First-principles data

2×1-reconstructed Ge(001), otherwise H-terminated, reaction SnH3* + H* → SnH2* + H2(g) (elimination from an adsorbed fragment; the group's H leaves with the other site's H) at neighbouring atoms of two dimers in one row (Ge-SnH3 and Ge-H), 2.56 nm² cell by RPBE//r²SCAN+rVV10 (remark: not checked against measurements) => reaction energy (to the separated products) 0.25 eV, reaction energy (to the adsorbed products, before desorption) 0.30 eV, desorption energy of the gaseous product -0.05 eV
monoclinic zirconium oxide (space group P2<sub>1</sub>/c), point defect Te<sub>O</sub>, charge -1, spin 1/2, on the O site with 3 Zr at a mean 2.09 Å, about C1 symmetry, nucleus: Zr with 6 O at 2.11 to 2.26 Å and 1 Te at 2.60 Å, with the most spin by DD-PBE0 on HSE06 geometries (remark: not checked against measurements) => quadrupole coupling eQVzz/h of ⁹¹Zr -43.6 MHz
P42/nmc tetragonal ZrO<sub>2</sub>, Eu on 12.5% of cation sites, compensating O vacancies on 3.12% of O sites, stress-free, one quasi-random Zr28Eu4O62 cell by DFT-r2SCAN (remark: not checked against measurements; the tetragonal cell is distorted, and is tetragonal only on average; the cell is held, and may deform if free) => mean optical permittivity 4.95
cubic hafnium(IV) carbide (HfC) (space group Fm-3m), point defect Ir<sub>Hf</sub> by DFT-r2SCAN (remark: not checked against measurements) => solution energy (against bulk Ir and bulk Hf) 4.66 eV
amorphous indium-gallium oxide (1:2 In:Ga), O atom (bonded to 3 In and 1 Ga; 3.76 Å from the defect) at an O vacancy (charge +2; the missing O was bonded to 1 In and 2 Ga; nearest metals In at 2.1 Å, Ga at 2.2 Å, Ga at 2.4 Å, Ga at 3.0 Å and Ga at 3.7 Å) by HSE06 on r²SCAN geometries (remark: such values missed their lab check; a learned potential made the glass; includes a lasting rearrangement of the glass) => quadrupole coupling C_Q of ¹⁷O 2.25 MHz
H_i in a-InGaSnZnO (In:Ga:Sn:Zn = 2:1:1:2), 145-atom sample no. 2 by DD-PBE0 + transition-state theory with r²SCAN prefactors (remark: a learned potential made the glass; the activation energy is too high, to judge by measurements on In-Ga-Zn oxides) => log10 of the defect's diffusivity in cm²/s (charge +1, at 100 °C) -18.6, log10 of the defect's diffusivity in cm²/s (charge +1, at 200 °C) -14.9, log10 of the defect's diffusivity in cm²/s (charge +1, at 300 °C) -12.5, log10 of the defect's diffusivity in cm²/s (charge +1, at 400 °C) -10.9
baddeleyite-type hafnium dioxide, point defect Ba<sub>Hf</sub>, charge -1, spin 1/2, about C1 symmetry, nucleus: Hf with 7 O at 2.04 to 2.21 Å, 2.16 Å from the atom with the most spin by r²SCAN on HSE06 geometries (remark: this charge is never the stable one; the isotropic part lacks core polarization) => isotropic ¹⁷⁷Hf hyperfine coupling a -9.67 MHz, axial ¹⁷⁷Hf hyperfine coupling b (A∥ = a + 2b) -0.53 MHz
polar orthorhombic (Pca2_1) Hf<sub>0.5</sub>Zr<sub>0.5</sub>O<sub>2</sub>, Gd on 6.25% of cation sites, Ge on 3.12% of cation sites, compensating O vacancies on 1.56% of O sites, stress-free, one quasi-random Zr15Hf14Gd2GeO63 cell, single domain, axis 1 the long one and 3 along the polarization as counted from fluorite by DFT-PBEsol (remark: not checked against measurements) => piezoelectric constant d31 -2.7 pm/V, piezoelectric constant d32 -2.2 pm/V, piezoelectric constant d15 -0.3 pm/V, piezoelectric constant d24 12.7 pm/V
amorphous indium gallium zinc oxide with an atomic ratio of In:Ga:Zn = 3:2:1, In atom (bonded to 5 O; 3.83 Å from the defect) at interstitial H (charge -1; as H on metal; nearest metals Ga at 1.5 Å, In at 2.3 Å, Ga at 3.4 Å, Ga at 3.7 Å and Zn at 3.8 Å) by DFT-r2SCAN (remark: not checked against measurements; a learned potential made the glass; usually not the lowest form at this charge; includes a lasting rearrangement of the glass; without the cell's charged background, about 0.2 eV higher per unit of positive charge; with the core hole its sign may differ) => initial-state In 1s binding-energy shift (relative to its element's mean in the defect-free film) 0.15 eV, initial-state In 1s binding-energy shift (relative to the same atom without the defect) -0.09 eV
cubic diamond (carbon), Sn<sub>C</sub>–C<sub>i</sub> pair, charge -1, Cs symmetry, local vibrational mode: the highest of 5 found about its light atoms, mainly a stretch of C-C by PBEsol at r²SCAN's lattice (remark: the defect has a further local mode, which wasn't calculated) => harmonic wavenumber 1832 cm-1
HfZrO4 (space group Pc), N on O's site next to N on O's site, polar orthorhombic phase, Hf and Zr in alternate (001) planes, charge -1, spin 1/2, on the O site with 2 Hf and 1 Zr at a mean 2.11 Å and the O site with 2 Hf and 2 Zr at a mean 2.19 Å, about C1 symmetry, nucleus: O with 2 Zr at 2.02 to 2.22 Å and 1 Hf at 2.11 Å, 2.86 Å from the atom with the most spin by DFT-HSE06 (remark: this charge is never the stable one) => principal ¹⁷O hyperfine value (smallest in size) -5.61 MHz, principal ¹⁷O hyperfine value (middle in size) -5.69 MHz, principal ¹⁷O hyperfine value (largest in size) -16.7 MHz, core-polarization part of the isotropic ¹⁷O hyperfine coupling 2.84 MHz
gas-phase formation of SnH<sub>4</sub> and AlH<sub>2</sub>(CH<sub>3</sub>) from SnH<sub>3</sub>(CH<sub>3</sub>) and AlH<sub>3</sub> via ligand exchange by ωB97M-V//ωB97X-D3(BJ) (remark: not checked against measurements) => reaction enthalpy at 298 K -23.4 kJ/mol, Gibbs energy of reaction at 100 °C and 1 bar -26.2 kJ/mol, Gibbs energy of reaction at 200 °C and 1 bar -26.6 kJ/mol, Gibbs energy of reaction at 300 °C and 1 bar -27.0 kJ/mol, Gibbs energy of reaction at 400 °C and 1 bar -27.4 kJ/mol
reaction Mo(CH2CHCH2)Cp(CO)2* → MoCp(CO)2* + CH2CHCH2* on Mo(110) precovered with 9.1 NH per nm², 1.75 nm² cell by harmonic transition-state theory on RPBE//rev-vdW-DF2 (remark: the layer has a lower arrangement that the search missed; the layer rearranges into a higher form than its reference, and a lower one may exist; the barrier may be far too high, as the top wasn't joined to the reactant; no saddle, as the path falls straight to the products; may be too fast, as any rise to the separated fragments isn't counted) => log10 of the reaction probability per collision from the gas (300 °C, if the layer doesn't block it) -16.3
amorphous gallium-zinc oxide (1:5 Ga:Zn), Ga atom (bonded to 5 O; to 4 O without the defect; 3.81 Å from the defect) at an O vacancy (charge +2; the missing O was bonded to 1 Ga and 2 Zn; nearest metals Zn at 1.8 Å, Zn at 1.8 Å, Ga at 2.9 Å, Zn at 3.1 Å and Zn at 3.5 Å) by DFT-r2SCAN (remark: not checked against measurements; a learned potential made the glass; without the cell's charged background, about 0.2 eV higher per unit of positive charge; with the core hole its sign may differ) => initial-state Ga 1s binding-energy shift (relative to its element's mean in the defect-free film) 0.41 eV, initial-state Ga 1s binding-energy shift (relative to the same atom without the defect) 0.32 eV
wurtzite beryllium monoxide, point defect Sb<sub>Be</sub>, charge +3 by DFT-r2SCAN (remark: its structure depends on the supercell's size) => on-site force constant of Sb (softest direction) 41.4 eV/Å², on-site force constant of Sb (intermediate direction) 52.9 eV/Å², on-site force constant of Sb (stiffest direction) 52.9 eV/Å²
4H-SiC(0001), with one H on each top Si atom, etch step (*C)3Si(OH) + H2O(g) → (*C)2Si(OH)2 + *CH (H2O breaking the Si-C back bond), 0.98 nm² cell by r²SCAN+rVV10 (remark: on the hexagonally stacked one of this polytype's two terraces) => length of the new Si-O bond in the product 1.66 Å, length of the new C-H bond in the product 1.08 Å
alpha-cristobalite SiO<sub>2</sub> (101) surface carrying 4.9 × 10¹⁴ single silanols/cm², band of the O-H stretch of OH bonded to Hf (the lower in wavenumber of 2 such; one mode per cell) at the reacting site after the step O-HfCl2(OH)* + H2O → O-HfCl(OH)2* + HCl (earlier: HfCl4 binds at O-H and loses Cl as HCl, then H2O replaces the grafted group's Cl with OH, releasing HCl), 1.6 nm² cell by r²SCAN+rVV10 (remark: such values missed their lab check in r2SCAN+rVV10; the product may have lower forms) => harmonic wavenumber 3809 cm-1, anharmonic wavenumber (Morse estimate) 3624 cm-1, harmonic wavenumber with D in place of H 2772 cm-1
a-Ta<sub>2</sub>O<sub>5</sub> (4.7 OH/nm²), Al atom (in C2H5Al; bonded to C, and to 3 O of the surface) of the adsorbed product of the step O-H* + O-AlEt2* → (O)2AlEt* + C2H6 (earlier: AlEt3 monomer binds at O-H and loses Et as C2H6), coverage 0.79 per nm² by HSE06 ΔSCF on r²SCAN+rVV10 geometries (remark: its lab check passed, but had no case like this; one small patch, and a learned potential made the glass; the surface is metastable, as it has a lower form; its calibration, in a metal, may not carry over; the product may have lower forms) => core-level Al 2p3/2 binding energy (from the vacuum level of the adsorbate-free surface, calibrated to one measured line) 78.39 eV
zinc-blende Si<sub>0.5</sub>Ge<sub>0.5</sub>, point defect Hg<sub>Si</sub>, an ordered alloy, charge 0, spin 1, about C3v symmetry, nucleus: Si with 4 Ge at 2.37 to 2.40 Å, 4.78 Å from the atom with the most spin, mean of 3 alike by DFT-HSE06 (remark: the ground state is unsure; the isotropic part lacks core polarization) => principal ²⁹Si hyperfine value (smallest in size) -1.59 MHz, principal ²⁹Si hyperfine value (middle in size) -1.73 MHz, principal ²⁹Si hyperfine value (largest in size) -5.19 MHz
cubic scandium(III) oxide (space group Ia-3), Zr<sub>Sc</sub>–H<sub>i</sub> pair, in its lowest form at each charge by DFT-HSE06 (remark: the pair may not be bound; not checked against measurements) => relaxation volume (charge -2, Fermi level at the valence band top) 10.2 Å³, relaxation volume (charge -2, Fermi level at the conduction band bottom) 7.6 Å³, slope of the formation energy with tensile biaxial strain in the (001) plane (charge -2, Fermi level at the valence band top, minimum over orientations) -137 meV/%, slope of the formation energy with tensile biaxial strain in the (001) plane (charge -2, Fermi level at the valence band top, maximum over orientations) -126 meV/%, slope of the formation energy with tensile strain under uniaxial stress along [110] (charge -2, Fermi level at the valence band top, minimum over orientations) -71 meV/%, slope of the formation energy with tensile strain under uniaxial stress along [110] (charge -2, Fermi level at the valence band top, maximum over orientations) -25 meV/%
hexagonal lanthanum(III) oxide, N<sub>O</sub>–Va<sub>La</sub> pair, charge -3, spin 1/2, on the O site with 6 La at a mean 2.73 Å, about C1 symmetry, nucleus: N with 5 La at 2.42 to 2.77 Å, part of the defect and with the most spin by PBEsol on HSE06 geometries => isotropic ¹⁴N hyperfine coupling a 14.8 MHz, axial ¹⁴N hyperfine coupling b (A∥ = a + 2b) 34.4 MHz, quadrupole coupling eQVzz/h of ¹⁴N 5.38 MHz, net spin on the atom (in its Voronoi cell) 0.845 electrons
the reaction CH2OH* → CHOH* + H* on Si-terminated HfSi(210) (axes b < c < a) by harmonic transition-state theory on r²SCAN+rVV10//rev-vdW-DF2 (remark: the same calculation in rev-vdW-DF2 missed its lab check on barriers) => log10 of the forward rate constant in s⁻¹ (200 °C) 5.3, log10 of the forward rate constant in s⁻¹ (300 °C) 6.7, log10 of the forward rate constant in s⁻¹ (400 °C) 7.6, log10 of the backward rate constant in s⁻¹ (300 °C, per site at unit coverages) 5.2
a 5-atom Pt cluster on monolayer MoTe2, unreacted with the surface by r²SCAN+rVV10 (remark: this method missed its lab check) => energy of the heaped or upright form less the flat-lying form -0.78 eV
AlSb (F-43m) with Zn replacing 3.12% of the Al atoms (5.4×10²⁰ cm⁻³), periodic array of neutral dopants, at the undoped r2SCAN+rVV10 lattice, no spin-orbit coupling by TASK on r²SCAN geometries (remark: not checked against measurements) => number of free holes per dopant 1